Calculated properties

- CoNi₃Cu₄ in R3m: MACE-MPA-0 (machine-learned potential) elastic stiffness coefficient c44 57.71 GPa, isotropic Poisson ratio (VRH) 0.310, aggregate compressional wave velocity VP 5.401 km/s, transverse sound velocity vt of the polycrystalline aggregate 2.834 km/s, Debye characteristic temperature from elastic data 419.6 K
- ordered Ni₂Sn₀.₅Si₀.₅O₄ in F4̄3m, moments aligned ↑↑↓↓: PBEsol average nearest-neighbor distance ⟨dNN⟩ 1.870 angstrom
- dolomite CaMgC₂O₆ in R3̄: GW (G0W0 from PBEsol) theoretical minimum direct energy gap 8.988 eV
- A-type Pu₂O₃: r2SCAN largest single-site spin moment (m_max) 4.328 μ_B; vs expt.: ordered moment 0.85 μB (β, hexagonal La2O3 type, for Pu)